DFT results

When the recoil ejection of SiHF2 from the surface of Si(111) surface capped with one H per outermost atom and then modified by adding HF at an areal density of 1.7 nm⁻² (SiHF$_{2}$ with 1 Si-Si bond to the surface given 4.473 eV of translational energy straight out along the normal, its Si starting 0.65 Å under the highest atom, single run in a 1.15 nm² cell at 0 K) is calculated with r²SCAN molecular dynamics, the kinetic energy of the SiHF2 along the normal (at 14.8 fs) is 3.77 eV, the kinetic energy of the SiHF2 along the normal (at 31.3 fs) is 2.73 eV, the kinetic energy of the SiHF2 along the normal (at 50.8 fs) is 1.75 eV, the kinetic energy of the SiHF2 along the normal (at 77.8 fs) is 0.86 eV and the kinetic energy of the SiHF2 along the normal (at 115.3 fs) is 0.41 eV.